formula, case, functional, remark, quadrupole coupling C_Q of ¹⁷O [MHz]
amorphous InGaZnO₄ (a-InGaZnO₄), "O atom (bonded to 1 In, 1 Ga and 2 Zn; 3.66 Å from the defect) at interstitial H (charge -1; as a hydroxyl; nearest metals Ga at 2.7 Å, In at 2.8 Å, In at 2.8 Å, Zn at 2.9 Å and In at 2.9 Å)", HSE06 on r2SCAN geometries, "such values missed their lab check; a learned potential made the glass; it may ionize in a larger cell; metals trap two of the electrons, and in HSE06 such forms are almost never as stable as charge +1", -1.75